rigid-ion Morse (force field) run on TiSiO4 in No. 113, at the lattice parameters of GeSiO4 finished: elastic constant C44 = 164.2 GPa
SevenNet-0 (machine-learned potential) run on Rb2IBr in No. 123 finished: elastic constant C44 = 3.26 GPa
MACE-MPA-0 (machine-learned potential) run on HfZr3Ru2N6 in No. 164 finished: elastic constant C44 = 72.09 GPa, Poisson's ratio (Hill average) = 0.321, longitudinal speed of sound in a polycrystal = 6.451 km/s, transverse speed of sound in a polycrystal = 3.311 km/s, elastic Debye temperature = 486.0 K
PET-OMat-S (machine-learned potential) run on MgCoO2 in No. 166 finished: elastic constant C44 = 95.54 GPa, Poisson's ratio (Hill average) = 0.214, longitudinal speed of sound in a polycrystal = 7.547 km/s, transverse speed of sound in a polycrystal = 4.553 km/s, elastic Debye temperature = 703.1 K
MACE-MPA-0 (machine-learned potential) run on CdTiCo6C2 in No. 123 finished: elastic constant C44 = 67.78 GPa
Stillinger-Weber (force field) run on Zn2TeSe in No. 156 finished: elastic constant C44 = 23.95 GPa, Poisson's ratio (Hill average) = 0.320, longitudinal speed of sound in a polycrystal = 4.558 km/s, transverse speed of sound in a polycrystal = 2.343 km/s, elastic Debye temperature = 265.1 K
PET-OMat-S (machine-learned potential) run on AuCuV2Te4 in No. 187 finished: elastic constant C44 = 7.77 GPa
PET-OMat-S (machine-learned potential) run on Nb4WCN4 in P3m1 finished: elastic constant C44 = 173.6 GPa, Poisson's ratio (Hill average) = 0.245, longitudinal speed of sound in a polycrystal = 7.812 km/s, transverse speed of sound in a polycrystal = 4.542 km/s, elastic Debye temperature = 673.0 K
PBEsol run on face-centered cubic Ru finished: elastic constant C44 = 276.0 GPa, Poisson's ratio (Hill average) = 0.248, longitudinal speed of sound in a polycrystal = 7.019 km/s, transverse speed of sound in a polycrystal = 4.063 km/s, elastic Debye temperature = 565.8 K; vs measured: Ru (P63/mmc): longitudinal speed of sound 6530 m/s; Ru (hcp, P63/mmc): Poisson's ratio 0.25 (298 K, annealed), transverse speed of sound 3740 m/s; Ru (hexagonal, P63/mmc): Debye temperature 600 K (approximate)
PET-OMat-S (machine-learned potential) run on Ta6VSiC4 in P-6m2 finished: elastic constant C44 = 82.55 GPa, Poisson's ratio (Hill average) = 0.327, longitudinal speed of sound in a polycrystal = 5.338 km/s, transverse speed of sound in a polycrystal = 2.709 km/s, elastic Debye temperature = 383.2 K
PBE run on wurtzite CdO (remark: doubtful) finished: elastic constant C44 = 18.13 GPa, Poisson's ratio (Hill average) = 0.407, longitudinal speed of sound in a polycrystal = 4.301 km/s, transverse speed of sound in a polycrystal = 1.699 km/s, elastic Debye temperature = 222.1 K; vs measured: CdO (Fm-3m): Debye temperature 450 K
EAM (force field) run on FeCo2PtNi4 in No. 115 finished: elastic constant C44 = 110.1 GPa, Poisson's ratio (Hill average) = 0.342, longitudinal speed of sound in a polycrystal = 4.904 km/s, transverse speed of sound in a polycrystal = 2.404 km/s, elastic Debye temperature = 358.3 K